| Compound | Symmetry | Functional | Result |
|---|---|---|---|
| Hf2TiC3 | P-3m1, no. 164 | SevenNet-l3i5 (machine-learned potential) | stiffness matrix element C44 188.5 GPa |
| cupric selenide | F-43m, no. 216 | GGA-PBEsol | stiffness matrix element C44 16.17 GPa; VRH Poisson's ratio 0.440; polycrystalline longitudinal elastic wave velocity vl 3.957 km s⁻¹; transverse acoustic velocity vT in polycrystalline form 1.294 km s⁻¹; Debye temperature from elastic constants 162.2 K |